Calculated properties

O$_{2}$ on O/Rh(111) (3/8 ML O*, remote from the pair); BEEF-vdW (VASP); barrier to O$_{2}$ dissociation 0.00 eV; energy of dissociative adsorption of O$_{2}$ -1.89 eV; work function of the surface before the arrival of O$_{2}$ 6.29 eV